Calculations on the Ga–Cu complex (GaAs–CuGa) in zincblende GaAs [F-43m] (charge -2, atom: Cu with 3 As at 2.33 Å and 1 Ga at 2.66 Å, part of the defect) with PBEsol ΔSCF on r²SCAN geometries (remark: such values missed their lab check, which had only other elements; one k-point can split like atoms by about 0.3 eV; less sure, as charge may have moved towards the hole) yield a Cu 2p core-level shift with respect to Cu_Ga in the -2 charge state of 0.48 eV.

Calculations on the Cu–Lu complex (Cu_{i}–Lu_{Hf}) in m-HfO2 (charge 0, atom: Cu with 4 O at 1.89 to 2.38 Å, 3 Hf at 2.60 to 2.83 Å and 1 Lu at 2.70 Å, part of the defect) with PBEsol ΔSCF on r²SCAN geometries (remark: such values missed their lab check, which had only other elements) yield a Cu 2p core-level shift with respect to Cu_Hf in the -3 charge state of 2.88 eV.